SnVO4 (Cmmm) by PET-OMat corrected by r2SCAN => difference between the highest and lowest linear thermal expansion coefficients along the crystallographic axes over 300–1200 K, from molecular dynamics with a DFT-corrected machine-learning potential 6.9 ppm/K, magnitude of the mean linear thermal expansion coefficient from 300 to 1200 K 8.7 ppm/K
orthorhombic Ca2HfO4 (Pbam, orthorhombic) by PET-MAD corrected by r2SCAN => difference between the highest and lowest linear thermal expansion coefficients along the crystallographic axes over 300–1200 K, from molecular dynamics with a DFT-corrected machine-learning potential 2.9 ppm/K, magnitude of the mean linear thermal expansion coefficient from 300 to 1200 K 12.69 ppm/K